Calculated properties

We ran HSE06 on an atomically thin sheet of As1 Si1 and found that its EA is 3.45 eV.
When a (010) slab of O5 Ta2 (Pmmn, #59) (thickness t = 19.7 Å) is calculated with HSE06@PBE, the EA is 3.94 eV. Experiment gives O5 Ta2 (phase not stated) an electron affinity of 3.2 eV.
When a sheet of W2S3Se (Pmn21) (1 layer) is calculated with LDA (remark: doubtful), the EA is 3.81 eV.
We ran HSE06@PBE on an atomically thin sheet of Hf1 S8 Sn3 and found that its EA is 5.53 eV.